Calculated properties

Within r²SCAN+SOC, C5H11Cl2O3V [P-1, triclinic] is found to have a valence spin splitting of 0.00 meV, a valence spin splitting coefficient α of 0.00 eV Å, a conduction spin splitting of 0.00 meV and a conduction spin splitting coefficient α of 0.00 eV Å.
Within r²SCAN+SOC, HgCd(CO3)2 [C2/c, monoclinic] is found to have a valence spin splitting of 0.00 meV, a valence spin splitting coefficient α of 0.00 eV Å, a conduction spin splitting of 0.00 meV and a conduction spin splitting coefficient α of 0.00 eV Å.
Rb3Sc2F9 [R-3c, rhombohedral] was studied in r²SCAN+SOC, where its valence spin splitting equals 0.00 meV, its valence spin splitting coefficient α equals 0.00 eV Å, its conduction spin splitting equals 0.00 meV and its conduction spin splitting coefficient α equals 0.00 eV Å.
CaSn2S4 [Ama2, orthorhombic] was studied in r²SCAN+SOC, where its valence spin splitting equals 3 meV, its valence spin splitting coefficient α equals 0.12 eV Å, its conduction spin splitting equals 0.00 meV and its conduction spin splitting coefficient α equals 0.06 eV Å.
K2Zn5As4 [Cmcm] was studied in r²SCAN+SOC, where its valence spin splitting equals 0.00 meV, its valence spin splitting coefficient α equals 0.00 eV Å, its conduction spin splitting equals 0.00 meV and its conduction spin splitting coefficient α equals 0.00 eV Å.
Ca2AgGaF8 [Cmmm, orthorhombic] was studied in r²SCAN+SOC, where its valence spin splitting equals 0.00 meV, its valence spin splitting coefficient α equals 0.00 eV Å, its conduction spin splitting equals 0.00 meV and its conduction spin splitting coefficient α equals 0.00 eV Å.
TlPbO2Br [P2_1/m, monoclinic] was studied in r²SCAN+SOC, where its valence spin splitting equals 0.00 meV, its valence spin splitting coefficient α equals 0.00 eV Å, its conduction spin splitting equals 0.00 meV and its conduction spin splitting coefficient α equals 0.00 eV Å.
Within r²SCAN+SOC, calcium niobium oxynitride [Pmc2_1, orthorhombic] is found to have a valence spin splitting of 0.00 meV, a conduction spin splitting of 13 meV and a conduction spin splitting coefficient α of 0.19 eV Å.